First-principles data

Si3N4 on the polar faces of Al0.25Ga0.75N, Si atom (bonded to 3 N at 1.72 to 1.82 Å; 1.7 Å from the defect's centre; 0.8 Å into the amorphous Si3N4 from the interface at the N face (000-1) of Al0.25Ga0.75N) at an N vacancy (charge +1; 0.8 Å into the Al0.25Ga0.75N from the interface at the N face (000-1) of Al0.25Ga0.75N) in a stack
functional: HSE06 hybrid DFT
remark: one small model of the interface
silicon partial atomic charge (IAO scheme, ground state): 1.13 e

model 3 of the SiO₂/Si(001) interface, Si atom (bonded to 1 H at 1.49 Å and 3 Si at 2.32 to 2.33 Å; bonded to the added H; 2.0 Å into the Si from the interface) at a Si vacancy with added H (charge -1; 3.0 Å into the Si from the interface) in a stack
functional: HSE06 hybrid DFT
remark: one small model of the interface; atoms move off their sites
silicon partial atomic charge (IAO scheme, ground state): -0.02 e

Si₀.₇₅Ge₀.₂₅(001) channel strained to Si with HfO₂/SiO₂ as gate dielectric, Si atom (bonded to 3 Si at 2.37 to 2.38 Å; 2.1 Å from the defect's centre; 7.4 Å into the Si0.75Ge0.25 from the Si0.75Ge0.25/SiO2 interface at the channel's lower face) at a Si vacancy (charge -2; 7.3 Å into the Si0.75Ge0.25 from the Si0.75Ge0.25/SiO2 interface at the channel's upper face) in a stack
functional: HSE06 hybrid DFT
remark: one small model of the interface; the alloy is an ordered stand-in; an unsure alignment
silicon partial atomic charge (IAO scheme, ground state): -0.24 e

coherent epitaxial Si₀.₅Ge₀.₅ film on Si(001), Si atom (bonded to 3 Si at 2.34 to 2.35 Å; 3.8 Å from the defect's centre; 3.4 Å into the Si from the interface) at a Si vacancy (charge -1; spin moment 1 μB; 3.4 Å into the Si from the interface) in a stack
functional: HSE06 hybrid DFT
remark: one small model of the interface; atoms move off their sites
silicon partial atomic charge (IAO scheme, ground state): -0.06 e

SiO₂ on Si₀.₇₅Ge₀.₂₅(110) pseudomorphic to Si, Si atom (bonded to 3 O at 1.62 to 1.64 Å and 1 Si at 2.41 Å; 1.2 Å from the defect's centre; 4.0 Å into the amorphous SiO2 from the interface) at an O vacancy (charge 0; 3.4 Å into the amorphous SiO2 from the interface) in a stack
functional: HSE06 hybrid DFT
remark: one small model of the interface
silicon partial atomic charge (IAO scheme, ground state): 1.39 e

4H-SiC(112̄0)/SiO₂ interface structure, Si atom (bonded to 2 O at 1.76 to 1.79 Å, 1 C at 1.81 Å and 1 Si at 2.31 Å; 2.6 Å from the defect's centre; 0.8 Å into the amorphous SiO2 from the interface) at Si on C's site (charge +2; 0.3 Å into the 4H-SiC from the interface) in a stack
functional: HSE06 hybrid DFT
remark: one small model of the interface; includes a wider rearrangement of the stack; atoms move off their sites
silicon partial atomic charge (IAO scheme, ground state): 0.99 e